Relaxed structures from a DFT study of (2,4-dimethylpentadienyl)(ethylcyclopentadienyl)ruthenium adsorbed on amorphous SiO2 with 4.1 Si-CH3 per nm²

They can include metastable forms and reference structures, such as a clean host or a free molecule. Learned potentials proposed many of the starting structures, and made any amorphous part.

A slab (C20H44O54RuSi29), relaxed in r2SCAN+rVV10 with the first 34 atoms held:
148
Lattice="12.0481 0 0 -0.1842 12.0409 0 0 0 35" pbc="T T F"
H 6.495 8.504 5
H 1.397 2.37 5.221
H 5.891 4.253 5.189
H 11.44 11.547 5.236
O 0.269 11.591 5.618
O 0.771 2.226 5.933
O 8.161 3.645 6.092
H 10.633 4.226 6.212
Si 6.606 3.958 6.436
Si 6.571 8.685 6.449
Si 0.771 0.764 6.654
O 7.192 10.182 6.744
H 2.94 4.14 6.884
Si 9.444 3.98 7.027
O 5.941 2.668 7.147
O 7.549 7.546 7.092
O 5.076 8.57 7.086
O 2.237 0.405 7.21
O 6.488 5.182 7.481
O 9.145 0.083 7.704
O 11.695 0.874 7.784
O 9.067 5.368 7.81
O 3.884 10.753 7.875
O 9.703 2.679 7.951
Si 7.654 6.183 7.968
Si 7.948 10.878 8
Si 3.326 0.06 8.346
Si 10.2 1.178 8.301
Si 4.285 9.267 8.312
O 8.806 9.659 8.647
O 2.967 8.441 8.835
O 6.863 11.426 9.101
O 5.329 9.28 9.562
O 2.308 11.819 9.685
Si 2.997 4.305 8.335
O 2.99 5.899 8.48
O 4.469 1.165 8.659
Si 5.357 2.518 8.667
O 4.366 3.744 8.985
O 1.778 3.63 9.171
O 7.33 6.456 9.526
Si 2.85 7.031 9.595
O 6.513 2.622 9.816
O 10.335 1.085 9.901
Si 9.223 9.484 10.203
O 1.421 6.816 10.338
O 10.703 10.047 10.435
O 11.711 3.269 10.589
O 4.147 7.03 10.584
Si 1.282 3.34 10.688
O 9.046 7.973 10.715
Si 7.105 11.454 10.711
O 9.018 3.139 10.82
Si 10.441 2.33 10.935
Si 4.986 8.396 10.916
Si 7.572 2.406 11.027
Si 7.708 7.085 10.964
Si 2.025 0.323 11.128
O 7.924 0.838 11.066
O 8.204 10.355 11.092
O 1.979 1.956 11.214
O 0.336 11.864 11.352
O 6.428 7.958 11.513
O 1.66 4.595 11.682
Si 11.459 10.613 11.743
O 5.885 11.22 11.746
Si 1.172 6.155 11.806
O 3.976 9.25 11.85
O 8.069 5.983 12.064
O 0.349 9.369 12.179
O 2.792 11.666 12.245
O 10.734 1.764 12.408
O 11.727 6.201 12.447
O 7.057 2.721 12.539
O 1.957 7.205 12.794
Si 3.384 10.312 12.925
O 10.415 11.189 12.861
H 10.418 4.313 13.164
H 8.938 3.444 13.279
Si 1.165 8.555 13.313
Si 5.999 11.193 13.407
Si 10.319 0.646 13.506
Si 8.577 5.835 13.618
C 9.496 4.238 13.741
H 8.304 10.297 13.655
H 7.061 9.06 13.781
O 6.211 0.672 13.933
O 8.759 0.962 13.852
Si 7.352 1.809 13.898
O 2.273 9.582 13.862
O 4.562 10.668 13.946
Si 11.321 6.652 14.005
O 9.73 6.963 13.986
C 7.313 10.087 14.05
O 0.058 8.052 14.371
H 6.307 5.418 14.469
H 6.75 7.109 14.62
C 7.128 6.09 14.724
H 0.358 0.686 14.783
H 9.754 3.957 14.76
H 0.02 4.424 14.835
C 11.346 0.805 15.021
H 2.933 6.589 15.047
H 7.343 10.158 15.14
C 11.925 5.42 15.253
H 11.211 1.778 15.497
C 7.132 2.749 15.462
H 6.131 3.186 15.483
H 4.253 8.865 15.541
H 11.083 0.032 15.746
H 7.85 3.537 15.659
H 0.827 5.767 15.664
H 7.372 5.943 15.778
C 3.673 6.729 15.821
H 11.233 5.338 16.095
C 4.376 7.939 16.081
H 7.185 2.022 16.276
H 1.605 10.08 16.43
C 4.109 5.741 16.746
H 0.654 7.947 16.719
H 5.532 10.451 16.709
H 3.767 4.718 16.794
H 7.2 8.566 17.081
C 5.267 7.715 17.177
C 1.721 10.25 17.501
C 5.094 6.354 17.59
C 1.071 7.8 17.71
C 6.296 8.669 17.697
C 5.852 10.127 17.701
H 2.63 10.833 17.66
H 0.868 10.849 17.835
Ru 3.196 7.369 17.899
H 6.663 10.782 18.025
C 1.749 8.938 18.239
H 0.474 7.155 18.34
H 5.642 5.865 18.384
H 5.006 10.265 18.376
H 6.587 8.363 18.706
C 2.582 8.834 19.394
H 1.366 6.21 19.622
C 2.436 6.364 19.651
H 3.13 9.731 19.672
H 2.982 5.494 20.011
C 3 7.622 20.024
H 4.815 8.542 20.771
H 4.751 6.777 20.93
C 4.161 7.693 20.979
H 3.798 7.79 22.007

A slab (C20H44O54RuSi29), relaxed in r2SCAN+rVV10 with the first 34 atoms held:
148
Lattice="12.0481 0 0 -0.1842 12.0409 0 0 0 35" pbc="T T F"
H 6.495 8.504 5
H 1.397 2.37 5.221
H 5.891 4.253 5.189
H 11.44 11.547 5.236
O 0.269 11.591 5.618
O 0.771 2.226 5.933
O 8.161 3.645 6.092
H 10.633 4.226 6.212
Si 6.606 3.958 6.436
Si 6.571 8.685 6.449
Si 0.771 0.764 6.654
O 7.192 10.182 6.744
H 2.94 4.14 6.884
Si 9.444 3.98 7.027
O 5.941 2.668 7.147
O 7.549 7.546 7.092
O 5.076 8.57 7.086
O 2.237 0.405 7.21
O 6.488 5.182 7.481
O 9.145 0.083 7.704
O 11.695 0.874 7.784
O 9.067 5.368 7.81
O 3.884 10.753 7.875
O 9.703 2.679 7.951
Si 7.654 6.183 7.968
Si 7.948 10.878 8
Si 3.326 0.06 8.346
Si 10.2 1.178 8.301
Si 4.285 9.267 8.312
O 8.806 9.659 8.647
O 2.967 8.441 8.835
O 6.863 11.426 9.101
O 5.329 9.28 9.562
O 2.308 11.819 9.685
Si 2.994 4.305 8.336
O 2.986 5.9 8.479
O 4.469 1.165 8.66
Si 5.355 2.52 8.665
O 4.364 3.745 8.984
O 1.778 3.631 9.177
O 7.334 6.456 9.528
Si 2.852 7.03 9.595
O 6.517 2.633 9.806
O 10.335 1.084 9.901
Si 9.228 9.487 10.202
O 1.427 6.816 10.345
O 10.711 10.042 10.43
O 11.713 3.266 10.594
O 4.152 7.027 10.579
Si 1.284 3.339 10.695
O 9.047 7.977 10.717
Si 7.106 11.456 10.71
O 9.023 3.139 10.823
Si 10.443 2.327 10.938
Si 4.987 8.395 10.915
Si 7.57 2.414 11.021
Si 7.71 7.088 10.965
Si 2.029 0.319 11.132
O 7.914 0.846 11.057
O 8.213 10.364 11.092
O 1.981 1.954 11.219
O 0.343 11.855 11.36
O 6.429 7.96 11.513
O 1.661 4.594 11.69
Si 11.463 10.604 11.744
O 5.888 11.212 11.743
Si 1.177 6.157 11.813
O 3.976 9.244 11.851
O 8.072 5.991 12.072
O 0.342 9.357 12.191
O 2.801 11.661 12.244
O 10.741 1.757 12.41
O 11.726 6.208 12.445
O 7.044 2.738 12.526
O 1.959 7.203 12.805
Si 3.387 10.304 12.928
O 10.41 11.18 12.854
H 10.409 4.321 13.138
H 8.942 3.433 13.285
Si 1.167 8.551 13.327
Si 5.995 11.2 13.404
Si 10.292 0.634 13.49
Si 8.577 5.831 13.624
C 9.5 4.236 13.733
H 8.309 10.327 13.704
O 8.726 0.949 13.799
H 7.075 9.08 13.761
O 6.185 0.689 13.908
Si 7.335 1.818 13.881
O 2.271 9.586 13.864
O 4.566 10.661 13.947
Si 11.33 6.649 14.006
O 9.736 6.947 14.009
H 3.228 2.62 14.081
C 7.309 10.102 14.062
O 0.063 8.046 14.391
H 6.308 5.405 14.46
H 6.746 7.105 14.614
H 2.481 1.134 14.671
H 9.779 3.961 14.748
C 7.119 6.085 14.727
H 0.251 0.556 14.908
C 2.736 2.16 14.945
H -0.065 4.39 14.851
C 11.24 0.775 15.054
H 1.815 2.718 15.13
C -0.071 5.412 15.226
H 7.299 10.146 15.155
H 11.152 1.774 15.487
C 7.174 2.751 15.451
H 6.176 3.188 15.515
H 0.957 5.689 15.468
H 7.908 3.53 15.621
H 10.847 0.057 15.779
H 4.255 0.197 15.782
H 7.362 5.935 15.78
C 3.641 2.212 16.146
H 11.407 5.433 16.158
H 7.243 2.024 16.264
C 4.398 1.042 16.447
H 2.313 10.725 16.499
H 0.582 10.479 16.724
H 2.852 4.073 16.807
H 1.687 9.126 16.916
C 3.641 3.351 17.012
C 1.569 10.195 17.096
H 4.558 3.814 17.349
H 4.781 10.681 17.346
H 0.399 0.743 17.36
C 5.092 0.78 17.663
H 6.412 11.294 17.662
C 5.354 11.408 17.925
C 1.007 0.917 18.232
Ru 3.158 1.584 18.163
H 5.64 2.774 18.401
H 0.692 3.094 18.615
C 1.726 10.525 18.575
C 5.244 1.8 18.654
C 1.162 2.163 18.899
H 2.688 10.152 18.94
C 1.629 11.984 18.896
H 5.262 11.166 18.986
H 0.959 9.99 19.15
H 5.577 1.446 19.628
C 2.465 0.609 19.98
C 2.06 1.986 19.994
H 3.139 0.141 20.684
H 2.348 2.735 20.714
